Computed values

CaO<sub>2</sub> (calcium dioxide) [C2/c, no. 15] by DD-r2SCANH -> DD-r2SCANH minimum direct gap minus fundamental gap 0.69 eV
GaTaO<sub>4</sub> (gallium orthotantalate) [I4<sub>1</sub>md, no. 109] by DD-r2SCANH with spin-orbit coupling -> DD-r2SCANH minimum direct gap minus fundamental gap 0.00 eV
Be(BF<sub>4</sub>)<sub>2</sub> (beryllium tetrafluoroborate) [I-42d, no. 122] by DD-r2SCANH -> DD-r2SCANH minimum direct gap minus fundamental gap 0.03 eV
RbBi<sub>2</sub>IF<sub>6</sub> [P-3m1, no. 164] by DD-r2SCANH with spin-orbit coupling -> DD-r2SCANH minimum direct gap minus fundamental gap 0.33 eV
BaSb<sub>2</sub>O<sub>6</sub> (barium metaantimonate) [P6<sub>3</sub>/mcm, no. 193] by DD-r2SCANH with spin-orbit coupling -> DD-r2SCANH minimum direct gap minus fundamental gap 0.42 eV
sodium radium arsenide NaRaAs [P-62m, no. 189] by DD-r2SCANH with spin-orbit coupling -> DD-r2SCANH minimum direct gap minus fundamental gap 0.00 eV
rubidium hafnium oxide Rb<sub>2</sub>HfO<sub>3</sub> [C2/m, no. 12] by DD-r2SCANH with spin-orbit coupling -> DD-r2SCANH minimum direct gap minus fundamental gap 0.00 eV
magnesium beryllium fluoride MgBeF<sub>4</sub> [I-4, no. 82] by DD-r2SCANH -> DD-r2SCANH minimum direct gap minus fundamental gap 0.00 eV
TlPaF6 [R-3m] by DD-r2SCANH with spin-orbit coupling -> DD-r2SCANH minimum direct gap minus fundamental gap 0.07 eV
CsSbCl<sub>6</sub> (caesium hexachloroantimonate) [R-3m, no. 166] by DD-r2SCANH with spin-orbit coupling -> DD-r2SCANH minimum direct gap minus fundamental gap 0.00 eV
lutetium silver telluride LuAgTe<sub>2</sub> [P3m1, no. 156] by DD-r2SCANH with spin-orbit coupling -> DD-r2SCANH minimum direct gap minus fundamental gap 0.80 eV
Be(BF<sub>4</sub>)F [P31c, no. 159] by DD-r2SCANH -> DD-r2SCANH minimum direct gap minus fundamental gap 0.00 eV
cesium silver telluride CsAgTe [Pnma, no. 62] by DD-r2SCANH with spin-orbit coupling -> DD-r2SCANH minimum direct gap minus fundamental gap 0.00 eV
Lu<sub>3</sub>CuSiS<sub>7</sub> [P6<sub>3</sub>, no. 173] by DD-r2SCANH with spin-orbit coupling -> DD-r2SCANH minimum direct gap minus fundamental gap 0.03 eV
Cs2AgAsCl6 [P4mm] by DD-r2SCANH with spin-orbit coupling -> DD-r2SCANH minimum direct gap minus fundamental gap 0.00 eV
yttrium niobium rhenium nitride Y<sub>2</sub>NbReN<sub>6</sub> [Pc, no. 7] by DD-r2SCANH with spin-orbit coupling -> DD-r2SCANH minimum direct gap minus fundamental gap 0.02 eV